{"formula": "KSc₂F₇", "sg": "Cmmm", "xc": "G₀W₀@r2SCAN", "min. E_g^dir (G0W0, r2SCAN start) [eV]": 10.99, "direct QP gap minus fundamental QP gap (G_0W_0 from r2SCAN) [eV]": 0.05}
{"formula": "Fe2TiGa", "sg": "Fm-3m", "xc": "DFT (r2SCAN)", "maximum magnetic moment on an individual atom [μB]": 2.56, "μ_0M_s [T]": 0.81, "absolute DOS spin polarization at E_F [%]": 67}
{"formula": "Si: the Si(001) surface with 2 B, 1 P and 2 H added, and 2 Si removed, structure 3960bf", "xc": "PBEsol", "energy referenced to the starting point [eV]": -2.91}
{"formula": "ordered Na₂W₀.₆₂₅Mo₀.₃₇₅O₄", "sg": "P222", "xc": "DFT (r2SCAN)", "magnetization M [Bohr magnetons per atom]": 0.00}